DFT results

At the RPBE level, Si at the fcc Al Σ13(510)[001] STGB (with 0.82 solute atoms per square nanometre) (remark: the same calculation in r2SCAN missed its lab check) shows a ΔE_seg of the lowest-energy segregation site vs. the most stable bulk Al site (negative = favourable) of -0.34 eV.